Crystal, Space group, Functional, Lattice constant a [Å], Lattice constant c [Å]
ordered MoS0.5Se1.5, P-6m2, PBE+D3(BJ), 3.243, 25.13